Calculated properties

Calculations on a surface Ta atom (bonded to 5 N, and to F of the adsorbate; 0.5 Å below the adsorbate-free surface's top heavy atom) beside adsorbed atomic F on uncovered, distorted (100) face of TaN in its cubic phase (adsorbate coverage of 0.65 per nm²) with PBEsol ΔSCF on r2SCAN+rVV10 geometries (remark: its lab check passed, but had no case like this; the thin slab distorts; the surface is metastable, as it has a lower form; the slab is probably too thin, so it may be 0.4 eV off; its calibration, in a metal, may not carry over) yield a Ta 4f7/2 binding energy (referenced to the Fermi level, calibrated to one measured line) of 24.10 eV.

Calculations on a surface Ta atom (bonded to 10 Ta, and to F and Cl of the adsorbate; level with the adsorbate-free surface's top heavy atom; one of 2 alike) beside reacted ClF3 (split into Cl (on Ta) and 3 × F (on Ta)) on bare (110)-oriented tantalum surface (adsorbate coverage of 0.81 per nm²) with RPBE ΔSCF on r2SCAN+rVV10 geometries (remark: its lab check passed, but had no case like this; other products may be lower) yield a Ta 4f7/2 binding energy (referenced to the Fermi level, calibrated to one measured line) of 22.24 eV and a XPS chemical shift of Ta 4f7/2 from the substrate component of 0.67 eV.